{"formula": "Ru2Ni3", "sg": "No. 12", "xc": "HSEsol", "total magnetic moment per atom [Bohr magnetons per atom]": 0.66}
{"formula": "Ti2V3S4Se6", "sg": "No. 156", "case": "keeping the Ti2Sn3S4Se6 lattice", "xc": "HSE", "total magnetic moment per atom [Bohr magnetons per atom]": 0.20}
{"formula": "V2SnPtS8", "sg": "No. 156", "xc": "PBEsol+U+SOC", "total magnetic moment per atom [Bohr magnetons per atom]": 0.17}
{"formula": "FeO", "sg": "No. 63", "xc": "LDA", "total magnetic moment per atom [Bohr magnetons per atom]": 0.00}
{"formula": "Sn2CrMoS8", "sg": "P3m1", "xc": "r²SCAN", "remark": "not the ground state", "total magnetic moment per atom [Bohr magnetons per atom]": 0.17}
{"formula": "Mg4CoNiO6", "sg": "C2/m", "xc": "r²SCAN", "total magnetic moment per atom [Bohr magnetons per atom]": 0.42}
{"formula": "AcCuF6", "sg": "C2/m", "xc": "SCAN+rVV10", "total magnetic moment per atom [Bohr magnetons per atom]": 0.00}
{"formula": "MgFePt2", "sg": "No. 123", "case": "under biaxial strain of -0.5% in the (001) plane", "xc": "HSE", "total magnetic moment per atom [Bohr magnetons per atom]": 1.02}